First-principles data

HoYSe2Br2 [Pmm2] was studied in r2SCAN+rVV10, where its valence band DOS mass equals 1.8 m₀, its effective density of states at the valence band edge at 300 K equals 6e+19 per cm³ and its VB1–VB2 splitting equals 0.02 eV.
CaMnI₄ [C2/m, #12] was studied in r2SCAN+U+rVV10, where its valence band DOS mass equals 2.1 m₀, its effective density of states at the valence band edge at 300 K equals 7.5e+19 per cm³ and its energy separation to the next valence band of the same spin equals 0.10 eV.
Within r2SCAN+rVV10, ZnSeO₃·H₂O [P2₁/c, #14] is found to have a valence band DOS mass of 6.2 m₀, an effective density of states at the valence band edge at 300 K of 3.9e+20 per cm³ and a VB1–VB2 splitting of 0.00 eV.
Within r2SCAN+rVV10, Bi₂WO₄(TeO₃)₂ [C2/c, #15] is found to have a valence band DOS mass of 2.0 m₀, an effective density of states at the valence band edge at 300 K of 6.9e+19 per cm³ and a VB1–VB2 splitting of 0.09 eV.
Within r2SCAN+rVV10, Li(H₂SO₄)₃(HSO₄) [P1, #1] is found to have a valence band DOS mass of 18 m₀, an effective density of states at the valence band edge at 300 K of 2e+21 per cm³ and a VB1–VB2 splitting of 0.01 eV.
Within r2SCAN+rVV10, SiS2 [P21/c] is found to have a valence band DOS mass of 5.4 m₀, an effective density of states at the valence band edge at 300 K of 3.1e+20 per cm³ and a VB1–VB2 splitting of 0.00 eV.
Within r2SCAN+rVV10, Sn₂Se₃S [P-1, #2] is found to have a valence band DOS mass of 5.4 m₀, an effective density of states at the valence band edge at 300 K of 3.1e+20 per cm³ and a VB1–VB2 splitting of 0.01 eV.
Within r2SCAN+U+rVV10, Fe₃(O₂)₄(PO₄)₂ [P-1, #2] is found to have a valence band DOS mass of 13 m₀, an effective density of states at the valence band edge at 300 K of 1.1e+21 per cm³ and an energy separation to the next valence band of the same spin of 0.27 eV.
Within r2SCAN+U+rVV10, Hg₃CrO₂F₆ [C2/m, #12] is found to have a valence band DOS mass of 9.3 m₀, an effective density of states at the valence band edge at 300 K of 7.1e+20 per cm³ and an energy separation to the next valence band of the same spin of 0.05 eV.
ThBrCl₃ [Cmcm, #63] was studied in r2SCAN+rVV10, where its valence band DOS mass equals 10 m₀, its effective density of states at the valence band edge at 300 K equals 8.2e+20 per cm³ and its VB1–VB2 splitting equals 0.00 eV.
Within r2SCAN+rVV10, Sb2S3 [P21/c] is found to have a valence band DOS mass of 2.1 m₀, an effective density of states at the valence band edge at 300 K of 7.5e+19 per cm³ and a VB1–VB2 splitting of 0.11 eV.
C5H13KN2O9P2 [P-1] was studied in r2SCAN+rVV10, where its valence band DOS mass equals 8.6 m₀, its effective density of states at the valence band edge at 300 K equals 6.3e+20 per cm³ and its VB1–VB2 splitting equals 0.06 eV.